Computed values

Calculations on the reaction GaCl3(g) → GaCl2* + Cl* (dissociative adsorption) at the two atoms of one dimer (bare Si and bare Si) on otherwise hydrogen-terminated Si(001) 2x1 surface (2.36 nm² surface cell) with HSE06-D3(BJ)//r²SCAN+rVV10 (remark: not checked against measurements) yield an adsorption energy of the reactant before it reacts (negative values mean binding) of -1.83 eV.